Calculated properties

We ran GGA-PBEsol on a (100) film of Mn2CaNP (ca. 7 Å thick, in the ordered crystal's own setting, outermost Mn sites occupied by Ni) and found that its density of states N(E) averaged over approximately E_F ± 0.2 eV is 0.769 states/eV per atom, its spin polarisation of the electronic states near the Fermi level is -17.47 % and its largest atomic spin magnetic moment is 0.699 μB.
When Nb_Zr in rhombohedral Al3PdZr2 (No. 166) (site fraction 1/8) is calculated with GGA-PBEsol, the density of states N(E) averaged over approximately E_F ± 0.4 eV is 0.849 states/eV per atom.
When cubic IrKCs2F6 (No. 225) is calculated with WC, the average electron effective mass is 1.62 m₀.
We ran r²SCAN+rVV10 on elpasolite CrNaRb2F6 and found that its largest atomic spin magnetic moment is 2.548 μB.